4H-silicon carbide (P6₃mc, No. 186), Ti dopant on a Si site adjacent to a C self-interstitial (Ti(Si)–Cᵢ), 4H polytype, charge +1, spin 1/2, on the quasi-cubic site of Si, about Cs symmetry, nucleus: Si with 4 C at 1.84 to 1.89 Å, 3.26 Å from the atom with the most spin, mean of 2 alike by PBEsol on HSE06 geometries (remark: this charge is never the stable one; the isotropic part lacks core polarization) -> ²⁹Si isotropic hyperfine coupling constant -7.56 MHz, anisotropic ²⁹Si hyperfine constant b (A∥ = a + 2b) -0.72 MHz
silicon, substitutional Au impurity adjacent to a substitutional Bi impurity (AuSi–BiSi), charge -1, spin 1/2, about C1 symmetry, nucleus: Si with 3 Si at 2.32 Å and 1 Au at 2.35 Å, 4.13 Å from the atom with the most spin by r2SCAN on HSE06 geometries (remark: rough, as it's sensitive to the k-mesh; the isotropic part lacks core polarization) -> ²⁹Si isotropic hyperfine coupling constant 23.4 MHz, anisotropic ²⁹Si hyperfine constant b (A∥ = a + 2b) 0.77 MHz